| crystal | system | functional | remark | ⁹¹Zr isotropic hyperfine coupling constant [MHz] |
|---|---|---|---|---|
| m-zirconium oxide | N_O, charge +2, spin 1/2, on the O site with 3 Zr at a mean 2.09 Å, about C1 symmetry, nucleus: Zr with 7 O at 2.03 to 2.29 Å, 3.12 Å from the atom with the most spin | DD-PBE0 on HSE06 geometries | the isotropic part is numerically unsure by about 3 MHz; the isotropic part lacks core polarization | -18.1 |